Calculated properties

Q: What does r²SCAN+rVV10 with HSE06 band edges give for Sm$_2$O$_2$Se(01$\bar{1}$1)/hexagonal Si$_3$N$_4$(10$\bar{1}$0) (remark: 4f levels left out)?
A: The VBO (Sm$_2$O$_2$Se − Si$_3$N$_4$) is 0.821 eV and the CBO (Sm$_2$O$_2$Se − Si$_3$N$_4$) is -2.00 eV.

Q: What does r²SCAN+rVV10 with HSE06 band edges give for Fm-3m Au(110) on Fm-3m ScN(100), fit 2 (remark: this method failed a lab check: a barrier's change between two metals on one substrate)?
A: The Schottky barrier Φ$_n$ is 0.0640 eV and the Schottky barrier Φ$_p$ is 0.859 eV.

Q: What does r²SCAN+rVV10 give for P4/nmm Bi2OS2(001) on F-43m GaAs(100)?
A: The work of separation (WoS) is 0.561 J m-2, the minimum atom–atom distance between film and substrate is 2.79 Å and the interface dipole is -0.675 eV.

Q: What does HSE06+SOC give for GaN/In0.125Ga0.875N on ZnO(0001) (remark: this method failed a lab check: barrier for holes)?
A: The VBO (GaN − In$_{0.125}$Ga$_{0.875}$N) is -0.0589 eV.

Q: What does r²SCAN+rVV10 with HSE06 band edges give for Pnma GeSe(100) on P-3m1 PtS2(0001)?
A: The VBO (GeSe − PtS$_2$) is 0.684 eV and the CBO (GeSe − PtS$_2$) is 0.816 eV.

Task: estimate the r²SCAN+rVV10 result for a film of Y$_2$O$_3$(110) on PbSe(110).
Answer: work of separation (WoS) 0.748 J m-2, minimum atom–atom distance between film and substrate 2.26 Å and interface dipole -1.14 eV

Q: What does r²SCAN+rVV10 with HSE06 band edges give for I4/mmm In(110) on P42/mnm Bi2MgO6(110) (remark: this method failed a lab check: a barrier's change between two metals on one substrate)?
A: The Schottky barrier Φ$_n$ is -1.26 eV and the Schottky barrier Φ$_p$ is 2.33 eV.

Q: What does r²SCAN+rVV10 give for a film of Y$_2$MoO$_6$(100) on Ba$_3$GeO(010)?
A: The work of separation (WoS) is 1.14 J m-2, the minimum atom–atom distance between film and substrate is 2.30 Å and the interface dipole is 1.91 eV.